{"compound": "Nb10O23", "space_group": "P-1", "method": "r2SCAN meta-GGA", "shear modulus [GPa]": 63, "Young's modulus [GPa]": 169}
{"compound": "BaSc2Hf4Se12", "space_group": "P-31m", "method": "r2SCAN+rVV10", "shear modulus [GPa]": 23, "Young's modulus [GPa]": 57}
{"compound": "ordered Hf0.5Zr0.5O2", "space_group": "P-1", "method": "r2SCAN meta-GGA", "shear modulus [GPa]": 74, "Young's modulus [GPa]": 194}
{"compound": "ordered Mg0.75Zn0.25O", "space_group": "Pm-3m", "method": "r2SCAN+rVV10", "shear modulus [GPa]": 121, "Young's modulus [GPa]": 296}
{"compound": "Y5IrSn3", "space_group": "P6_3/mcm", "method": "r2SCAN meta-GGA", "shear modulus [GPa]": 38, "Young's modulus [GPa]": 96}
{"compound": "OsPtAg", "space_group": "R-3m", "method": "r2SCAN meta-GGA", "shear modulus [GPa]": 72, "Young's modulus [GPa]": 194}
{"compound": "KSr2Hf2TiON5", "space_group": "P4/nmm", "method": "r2SCAN meta-GGA", "shear modulus [GPa]": 43, "Young's modulus [GPa]": 114}
{"compound": "Sc2ON", "space_group": "R-3m", "method": "r2SCAN meta-GGA", "shear modulus [GPa]": 144, "Young's modulus [GPa]": 348}
{"compound": "CaYAlTiO6", "space_group": "P-1", "method": "r2SCAN meta-GGA", "shear modulus [GPa]": 117, "Young's modulus [GPa]": 295}
{"compound": "KLa3NiPtTe3", "space_group": "P-3m1", "method": "r2SCAN+D4", "shear modulus [GPa]": 17, "Young's modulus [GPa]": 45}
{"compound": "Ga3Al2O6(AsO4)", "space_group": "R-3", "method": "r2SCAN meta-GGA", "shear modulus [GPa]": 75, "Young's modulus [GPa]": 190}
{"compound": "Li2HgSiO4", "space_group": "I-42m", "method": "r2SCAN meta-GGA", "shear modulus [GPa]": 43, "Young's modulus [GPa]": 112}
{"compound": "Li3BiNi2O6", "space_group": "Fddd", "method": "r2SCAN+U", "shear modulus [GPa]": 69, "Young's modulus [GPa]": 174}
{"compound": "Y4ZrN4F2", "space_group": "P-3m1", "method": "r2SCAN+rVV10", "shear modulus [GPa]": 93, "Young's modulus [GPa]": 226}
{"compound": "K2Hf3Pd9As3P4", "space_group": "P2_1/m", "method": "r2SCAN+rVV10", "shear modulus [GPa]": 50, "Young's modulus [GPa]": 132}
{"compound": "Na2Ni7O14", "space_group": "P-1", "method": "r2SCAN+U", "shear modulus [GPa]": 36, "Young's modulus [GPa]": 93}